Calculated properties

Q: What does rev-vdW-DF2 give for CsSrBrCl$_{2}$ (P4mm) (remark: doubtful: the cell and its end members may not have kept one structure)?
A: The energy of mixing from CsSrCl3 and CsSrBr3 in the Cm structure is 0.663 meV/atom.